With B3LYP-D4/C-PCM, we obtain for the second intermediate in the aqueous cleavage of the Si-O bond of SiF3-OSiH3 (a cluster model of SiO2) by HCl (3 further explicit waters, etchant at 1 mol/L, its parts already together, associative path; at this point: adduct) a Si-O distance (bond to the leaving group) of 1.686 Å.
With rev-vdW-DF2, we obtain for CH₃F/c-TaN(100), clean surface, distorted (molecularly adsorbed at 0.65 per nm²) (remark: the thin slab distorts; the surface is metastable, as it has a lower form; at best metastable, as a reacted form is lower in r2SCAN+rVV10) a shortest bond from adsorbate F to surface Ta of 2.35 Å.